Calculated properties

Pt3SeS3Te2 (P3m1), +2.4% biaxial strain in the (0001) plane by DFT-LDA => density of states within about 0.2 eV of the Fermi energy 0.411 states/eV per atom
ScNiC2 (Amm2) by GGA-PBEsol => density of states within about 0.2 eV of the Fermi energy 0.356 states/eV per atom, average vF 3.069 10⁵ m/s, G_Hill 105.5 GPa, Hill-averaged Young's modulus 266.4 GPa, direction-averaged ωp 3.101 eV, direction-averaged ρλ 17.07 10⁻¹⁶ Ω m²
Hf2Cd (I4/mmm), on the lattice of Hf2Sb by rMS-RPBEl => density of states within about 0.2 eV of the Fermi energy 0.961 states/eV per atom, average vF 3.765 10⁵ m/s
WP (P-6m2) by optB88-vdW => density of states within about 0.2 eV of the Fermi energy 0.409 states/eV per atom, average vF 6.406 10⁵ m/s, relative energy vs. the Pnma polymorph -25.60 meV atom⁻¹
BaCaSb (P4/nmm) by WC (remark: doubtful: the average over energy may be far from the value at the Fermi level itself, and can even change the other way) => density of states within about 0.2 eV of the Fermi energy 1.545 states/eV per atom
RuGe2 (C2/m), +1% uniaxial strain along [100], other dimensions held by DFT-LDA => density of states within about 0.2 eV of the Fermi energy 0.235 states/eV per atom, E_strain 1.548 meV atom⁻¹, uniaxial stress (tension positive) 3.411 GPa
Pd2AgZn (Fm-3m), at 16 GPa by DFT-LDA => density of states within about 0.2 eV of the Fermi energy 0.176 states/eV per atom, average vF 9.975 10⁵ m/s
ScRh2Si2 (I4/mmm), on the lattice of ScCu2Si2 by HSE => density of states within about 0.2 eV of the Fermi energy 0.315 states/eV per atom